InGaZnO4 in P2/m, Al on Ga's site next to interstitial H, Ga and Zn ordered in rows, charge +1, C1 but nearly Cs symmetry, atom: the defect's H, with 1 O as neighbours by r2SCAN meta-GGA => largest eigenvalue of the on-site force-constant matrix (all other atoms held fixed) 47.2 eV/Å², second-largest eigenvalue of the single-atom Hessian (all other atoms frozen) 2.49 eV/Å², minimum principal value of the onsite force-constant tensor Φ_ii (all other atoms clamped) 1.61 eV/Å², harmonic zero-point energy difference (H minus D) 89 meV
diamond cubic Si in Fd-3m, N on Si's site next to Pt on Si's site, charge +1, C3v symmetry, atom: the defect's N, with 3 Si and 1 Pt as neighbours by r2SCAN meta-GGA => largest eigenvalue of the on-site force-constant matrix (all other atoms held fixed) 13.9 eV/Å², second-largest eigenvalue of the single-atom Hessian (all other atoms frozen) 13.8 eV/Å², minimum principal value of the onsite force-constant tensor Φ_ii (all other atoms clamped) 6.44 eV/Å²